DFT results

We ran r²SCAN on Ge1 Mn1 Nb1 Ru1 (F-43m, No. 216) and found that its incompressibility is 247 GPa.
When Nb2 Te6 Ti1 (C2/m, No. 12) is calculated with r2SCAN+rVV10, the second-order elastic constant C11 is 34.2 GPa, the second-order elastic constant C12 is 17.7 GPa, the second-order elastic constant C13 is 15.3 GPa, the second-order elastic constant C22 is 91.5 GPa, the second-order elastic constant C23 is 12.3 GPa and the second-order elastic constant C33 is 83.3 GPa.
We ran r²SCAN on Ca1 La1 Ni2 P2 (P-3m1, No. 164) and found that its modulus of rigidity (G) is 51.4 GPa, its Young's modulus of elasticity is 132 GPa, its Poisson's ratio σ is 0.28, its density is 5.38 g/cm³, its modulus of hydrostatic compression is 98.5 GPa and its universal anisotropy is 0.22.
We ran r²SCAN on Al1 Cr5 Rh6 (Immm, No. 71) and found that its PDOS(E_F) of chromium 3d orbitals per eV per atom of Cr is 0.84, its PDOS(E_F) of rhodium 4d orbitals per eV per atom of Rh is 0.58 and its PDOS(E_F) of aluminum 3p orbitals per eV per atom of Al is 0.33.